Computed values

compound, system, method, remark, result
a-SiO2 (4.1 OH/nm²), "reaction O-H* + Ru(C6H6)(chd) → O-Ru(C6H6)(chd·H)* (Ru(C6H6)(chd) = (benzene)(1,3-cyclohexadiene)ruthenium) at a full inhibitor layer of bis(dimethylamino)dimethylsilane (bound by SiMe2(NMe2)2 + H* → SiC4H12N* + C2H7N; 2.1 per nm²), less one molecule per cell,, in-plane cell area 1.45 nm²", rev-vdW-DF2//r2SCAN+rVV10, "not checked against measurements; from a constrained structure, not a true saddle; one patch of a glass that a learned potential made; the reference layer relaxed to a lower form; the slab has a lower form", "transition-state energy relative to the separated reactants 1.27 eV; barrier height measured from the adsorbed state 1.99 eV; ΔETS, inhibited minus uninhibited surface, each at its best site 1.50 eV"
bare W(110), "reaction [C2H5O]* + Ru(tmm)(CO)3 → [C2H5O]Ru(tmm)(CO)2* + CO (Ru(tmm)(CO)3 = tricarbonyl(trimethylenemethane)ruthenium) at a full inhibitor layer of ethanol (bound by EtOH → C2H5O* + ½ H2; 6.7 per nm²), less one molecule per cell,, 1.48 nm² cell", r2SCAN+rVV10, "not checked against measurements; from a constrained structure, not a true saddle; the reference layer relaxed to a lower form", transition-state energy relative to the separated reactants 3.88 eV; barrier height measured from the adsorbed state 4.30 eV
a-Si3N4 slab terminated by NH2 (4.3 nm⁻²) and NH (4.3 nm⁻²), "reaction [C4H8O]* + Ru(tmm)(CO)3 → [C4H8O]Ru(tmm)(CO)2* + CO (Ru(tmm)(CO)3 = tricarbonyl(trimethylenemethane)ruthenium) at a full inhibitor layer of butanal (bound by butanal → C4H8O*; 0.9 per nm²), in-plane cell area 1.16 nm²", ωB97M-V//r2SCAN+rVV10, not checked against measurements; a spectator ligand has slipped on or left its metal; its edge-sharing tetrahedra may be unusually reactive; one patch of a glass that a learned potential made; the slab has a lower form, "transition-state energy relative to the separated reactants 2.10 eV; barrier height measured from the adsorbed state 2.94 eV; ΔE_rxn (separated reactants → adsorbed products) 1.78 eV; reaction energy including product desorption, relative to the separated reactants 1.79 eV"
Cu(111) (clean surface), "reaction Ru(EtCp)2 → C14H17Ru* + H* (by C-H scission; Ru(EtCp)2 = bis(ethylcyclopentadienyl)ruthenium) at a full inhibitor layer of acetylacetone (enol) (bound by Hacac → C5H7O2* + ½ H2; 2.7 per nm²), less one molecule per cell,, in-plane cell area 1.48 nm²", r2SCAN+rVV10, "not checked against measurements; the inhibitors move aside, over an unknown barrier", "transition-state energy relative to the separated reactants 0.82 eV; barrier height measured from the adsorbed state 1.86 eV; ΔETS, inhibited minus uninhibited surface, each at its best site 0.87 eV; ΔE_rxn (separated reactants → adsorbed products) 0.32 eV"
amorphous HfO2 with 6.7 OH per nm², "reaction O-[C3H7Cl2Si]* + Hf(NMe2)4 → O-Hf(NMe2)3* + [C3H7Cl2Si]NMe2* (Hf(NMe2)4 = tetrakis(dimethylamido)hafnium) at a full inhibitor layer of trichloro(propyl)silane (bound by Si(nPr)Cl3 + H* → SiC3H7Cl2* + HCl; 2.5 per nm²), 1.19 nm² cell", ωB97M-V//r2SCAN+rVV10, not checked against measurements; one patch of a glass that a learned potential made, transition-state energy relative to the separated reactants 1.43 eV; barrier height measured from the adsorbed state 2.49 eV
borophosphosilicate glass (BPSG) with 3 B and 2 P atoms per 14 Si atoms (Si28B6P4O75 cell), "reaction B-O + H2O → B-OH + H-O of one molecule with one B-O bond, single representative site, bond length 1.37 Å, bond angle 138° at the leaving O, nearest neighbors 3 O for the attacked B and 1 B and 1 Si for the leaving O", rev-vdW-DF2 on r2SCAN+rVV10 geometries, "barely checked against measurements; the glass is a bond-switching model; probably about 0.2 eV too low, to judge by coupled cluster on molecules", energy of the transition state with respect to the separated reactants (free molecule and glass) 0.83 eV; activation energy relative to the molecule's lowest-energy state next to the bond 1.28 eV
"amorphous MoO3 surface bearing 4.1 OH groups per square nanometer, a model of the native oxide on Mo metal", "reaction [C6H6N]* + HfCl4 → Cl* + [C6H6N]HfCl3 at a full inhibitor layer of aniline (bound by aniline + OH* → C6H6N* + H2O; 2.7 per nm²), in-plane cell area 1.46 nm²", optB88-vdW//r2SCAN+rVV10, "not checked against measurements; from a constrained structure, not a true saddle; one patch of a glass that a learned potential made; the products lie above the transition state", transition-state energy relative to the separated reactants 0.24 eV
OSG network (SiCOH) of composition Si27C18O45H54 with 1.5 silicon atoms per CH3 group, "reaction Si-CH3 + HF → Si-F + CH4 of one molecule with one Si-CH3 bond, scission of a representative 1.84 Å bond, with 3 O and 1 C around the attacked silicon and 3 H and 1 Si around the leaving carbon, whose other bonds lie 110°, 111° and 111° from it", r2SCAN on r2SCAN+rVV10 geometries, "barely checked against measurements; the glass is a bond-switching model; probably about 0.2 eV too low, to judge by coupled cluster on molecules", energy of the transition state with respect to the separated reactants (free molecule and glass) 1.54 eV; activation energy relative to the molecule's lowest-energy state next to the bond 1.89 eV
Mo(110) (clean surface), "reaction Mo(NtBu)2(NMe2)2 → Mo(NtBu)(NMe2)2* + NtBu* (Mo(NtBu)2(NMe2)2 = bis(tert-butylimido)bis(dimethylamido)molybdenum) at a full inhibitor layer of bis(dimethylamino)dimethylsilane (bound by SiMe2(NMe2)2 → SiC6H17N2* + ½ H2; 2.0 per nm²), in-plane cell area 1.54 nm²", r2SCAN+rVV10, "not checked against measurements; from a constrained structure, not a true saddle; its electronic state is in doubt", "transition-state energy relative to the separated reactants 5.45 eV; barrier height measured from the adsorbed state 6.21 eV; ΔETS, inhibited minus uninhibited surface, each at its best site 10.27 eV"
bare TiSi2 (C54) (001), "reaction HfCp(NMe2)3 → Hf(C5H5)(NMe2)2* + NMe2* (HfCp(NMe2)3 = (cyclopentadienyl)tris(dimethylamido)hafnium), in-plane cell area 1.57 nm²", rev-vdW-DF2//r2SCAN+rVV10, r2SCAN+rVV10 missed its lab check on barriers; a higher saddle may lie on the way; other bonds change too; the slab has a lower form, transition-state energy relative to the separated reactants -2.16 eV; maximum barrier from a local minimum on the reaction path 0.07 eV
a-Al2O3 (7.2 OH/nm²), "reaction O-H* + MoOF4 → O-MoOF3* + HF, in-plane cell area 1.11 nm²", rev-vdW-DF2//r2SCAN+rVV10, r2SCAN+rVV10 missed its lab check on barriers; one patch of a glass that a learned potential made; other bonds change too; the slab has a lower form, transition-state energy relative to the separated reactants -1.03 eV
Ru(0001) (clean surface), "reaction Hf(MeCp)2Me(OMe) → Hf(MeCp)2(OMe)* + Me* (Hf(MeCp)2Me(OMe) = methoxo(methyl)bis(methylcyclopentadienyl)hafnium) at a full inhibitor layer of acetic acid (bound by AcOH → C2H3O2* + ½ H2; 7.6 per nm²), less one molecule per cell,, in-plane cell area 1.57 nm²", optB88-vdW//r2SCAN+rVV10, "not checked against measurements; a surface atom is drawn up, over an unknown barrier; from a constrained structure, not a true saddle; the inhibitors move aside, over an unknown barrier", "transition-state energy relative to the separated reactants 3.53 eV; barrier height measured from the adsorbed state 4.35 eV; ΔETS, inhibited minus uninhibited surface, each at its best site 4.84 eV"